Simulation summary

| crystal | symmetry | method | bulk modulus [GPa] |
|---|---|---|---|
| Hf2ZrAg | P4/mmm | PET-MAD-S 1.6 (machine-learned potential) | 100 |
| HgTlInSnBr4 | Cm | PET-MAD-S 1.6 (machine-learned potential) | 16 |
| CaAuAs | P$\bar{6}$m2 | PET-OMAD-S (machine-learned potential) | 66 |
| AuNiS$_2$ | R$\bar{3}$m | SevenNet-l3i5 (machine-learned potential) | 99 |
| Li$_2$Ca$_2$SbBi | P$\bar{6}$m2 | SG4 | 37 |
| Na$_2$Cs | P6$_3$/mmc | PET-OMAD-S (machine-learned potential) | 4 |
| LiMgCuSn | F-43m | HSE06 hybrid DFT | 60 |
| SrGdAu$_2$Ga$_2$ | P$\bar{3}$m1 | MACE-MPA-0 (machine-learned potential) | 53 |